Calculated properties

FeCo2Pt3 intermetallic (Cmmm) by DFT-r2SCAN → magnetization M 1.42 μ_B/atom